First-principles data

interstitial H near the interface of nitrided SiO2 on the polar faces of 4H-SiC, 4.9 Å into the 4H-SiC from interface 1, the Si face, (0001), of 4H-SiC against nitrided SiO2, bonded to 1 C + 1 Si at charge +1, bonded to 4 Si at charge -1 / HSE (remark: one site in one model; a metastable level; its depth differs with its charge; this method missed its lab check) / 0/-1 CTL referenced to the 4H-SiC VBM: 1.21 eV / depth of the 0/-1 charge transition level below the conduction band edge of 4H-SiC: 1.93 eV / Fermi level above the amorphous SiO2 VBM at which charge states 0 and -1 have equal formation energy: 3.71 eV / thermodynamic transition level (0/-1), energy below the conduction band minimum of amorphous SiO2: 3.76 eV